Simulation summary

When Tl2Ba2O5 (thallium barium oxide) (space group No. 62) is calculated with r2SCAN shifted to the HSE06 gap, the n∞ is 2.30, the ion-clamped dielectric constant is 5.28, the index of refraction n for 589 nm light is 2.35, the Δn (long-wavelength limit) is 0.085, the birefringence (λ = 589 nm) is 0.125 and the direct absorption onset at α = 1 μm⁻¹ is 1.63 eV.

We ran r2SCAN+rVV10 shifted to the HSE06 gap on C8H6Cl2HgN4 (space group P2/c) and found that its n∞ is 1.89, its ion-clamped dielectric constant is 3.57, its index of refraction n for 589 nm light is 1.94, its Δn (long-wavelength limit) is 0.298, its birefringence (λ = 589 nm) is 0.335 and its Abbe number Vd is 22.

We ran r2SCAN+rVV10 shifted to the HSE06 gap on C3H5CdNO2S (space group P212121) and found that its n∞ is 1.88, its ion-clamped dielectric constant is 3.52, its index of refraction n for 589 nm light is 1.91, its Δn (long-wavelength limit) is 0.077, its birefringence (λ = 589 nm) is 0.083 and its Abbe number Vd is 33.

We ran r2SCAN shifted to the HSE06 gap on AgZnF5 (space group C2/c) and found that its n∞ is 2.09, its ion-clamped dielectric constant is 4.37, its index of refraction n for 589 nm light is 2.59, its Δn (long-wavelength limit) is 0.742, its birefringence (λ = 589 nm) is 1.806 and its direct absorption onset at α = 1 μm⁻¹ is 1.86 eV.

When intermetallic NbIrCuIn (space group No. 216) is calculated with r2SCAN shifted to the HSE06 gap, the n∞ is 4.96, the ion-clamped dielectric constant is 24.6, the index of refraction n for 589 nm light is 6.99, the direct absorption onset at α = 1 μm⁻¹ is 1.51 eV, the computed E_onset − Eg is 0.78 eV and the direct absorption onset at α = 10 μm⁻¹ is 1.53 eV.

When KSb (potassium antimonide) (space group No. 14) is calculated with r2SCAN+rVV10 shifted to the HSE06 gap, the n∞ is 2.80, the ion-clamped dielectric constant is 7.84, the index of refraction n for 589 nm light is 3.43, the Δn (long-wavelength limit) is 0.462, the birefringence (λ = 589 nm) is 0.758 and the direct absorption onset at α = 1 μm⁻¹ is 1.35 eV.

When Fr2NaTiF6 (space group C2/m) is calculated with r2SCAN+U shifted to the HSE06 gap, the n∞ is 1.55, the ion-clamped dielectric constant is 2.40, the index of refraction n for 589 nm light is 1.56, the Δn (long-wavelength limit) is 0.004, the birefringence (λ = 589 nm) is 0.004 and the Abbe number Vd is 76.

We ran r2SCAN+rVV10 shifted to the HSE06 gap on (C10H10N2I)(PF6) (space group No. 12) and found that its n∞ is 1.68, its ion-clamped dielectric constant is 2.81, its index of refraction n for 589 nm light is 1.72, its Δn (long-wavelength limit) is 0.390, its birefringence (λ = 589 nm) is 0.437 and its Abbe number Vd is 25.